Simulation summary

Calculations on HfSiO4 in I41/amd with r2SCAN meta-GGA yield a calculated band gap of 6.02 eV. In the lab, HfSiO4 (amorphous) shows a band gap of 6.0 eV.
With HSEsol, we obtain for Ge substituting for B in a sheet of BSb (1 in 16) (remark: doubtful: the step to a band edge, which was taken from another method's bands, may not hold here) a conduction band minimum below the vacuum level of 4.67 eV.